{"compound": "individual Pt atom on the (111) surface of Al", "method": "r²SCAN+rVV10 in VASP", "remark": "this method missed its lab check on barriers", "lowest hopping diffusion barrier [eV]": 0.098}
{"compound": "a-Al2O3 (7.2 OH/nm²)", "system": "reaction O-H* + AlMe2(OiPr) → O-AlMe2* + iPrOH (AlMe2(OiPr) = isopropoxodimethylaluminium) at a full inhibitor layer of aniline (bound by aniline + OH* → C6H6N* + H2O; 4.5 per nm²), A = 1.11 nm², P = 10 Pa", "method": "transition-state theory on r²SCAN+rVV10", "remark": "not checked against measurements; a higher saddle may lie on the way; one patch of a glass that a learned potential made; the slab has a lower form; with estimated vibrations", "log10 of the net rate per site in s⁻¹ at 150 °C, for this reaction in the absence of competing ones": -31.0, "log10 of the net rate per site in s⁻¹ at 250 °C, for this reaction in the absence of competing ones": -25.6, "log10 of the net rate per site in s⁻¹ at 350 °C, for this reaction in the absence of competing ones": -21.9}
{"compound": "the gas-phase dissociative ionization e⁻ + InI3 → InI2⁺ + I + 2 e⁻", "method": "CCSD(T)//ωB97X-D3(BJ)", "remark": "not checked against measurements", "thermochemical reaction threshold ΔE(0 K) [eV]": 9.90}
{"compound": "bare Ru(0001)", "system": "reaction HfCl4 → HfCl3* + Cl* at a full inhibitor layer of iodoethane (bound by EtI → C2H4* + I* + ½ H2; 2.5 per nm²), less one molecule per cell,, 1.57 nm² cell", "method": "rev-vdW-DF2//r²SCAN+rVV10", "remark": "not checked against measurements", "energy of the adsorbed products relative to the separated reactants [eV]": -2.23}